formula	space group	method	result
NaZnF4	P21/c	r²SCAN	electron effective mass in a direction tilted 3 degrees from the c axis 2.6 m_e; electron effective mass me* along the b direction 5.5 m_e; CB effective mass me* at 3° from the a* direction 24 m_e
V6Zn7 intermetallic	R-3m, No. 166	r²SCAN	plasma frequency 1.95 eV; root-mean-square Fermi velocity 1.95 ×10⁵ m/s; interconnect figure of merit ρλ 27.6 ×10⁻¹⁶ Ω m²; minimum unscreened plasma frequency 1.75 eV; maximum plasma frequency 2.04 eV; ρ × λ (best axis) 24.0 ×10⁻¹⁶ Ω m²
niobium cobalt arsenide (Nb2CoAs)	P21/m, No. 11	r²SCAN	bulk modulus 191 GPa
barium gold germanide (Ba2Au3Ge)	Pmm2, No. 25	r²SCAN	visible light transmittance of a 10 nm film 40 %; hyperbolic bandwidth 0.00 eV; avg. Im ε_inter for λ from 800 to 2500 nm 21